compound	space group	system	functional	remark	distance from the vacant site to Zn (the nearest Zn) [Å]	distance from the vacant site to In (the 3 nearest In) [Å]
indium gallium zinc oxide	#160	oxygen vacancies, ordered model, (1 Zn + 3 In)-coordinated O site, neutral	r2SCAN meta-GGA	a lower structure may have been missed; this charge state may not be the stable one	1.72	2.15